Computed values

Y4InZn in P4/mmm; GGA-PBEsol; density of states within about 0.2 eV of the Fermi level 1.175 states/eV per atom; shear modulus (Hill average) 30.28 GPa; Young's modulus (Hill average) 76.45 GPa; elastic constant C11 84.79 GPa; elastic constant C12 26.50 GPa; elastic constant C13 46.92 GPa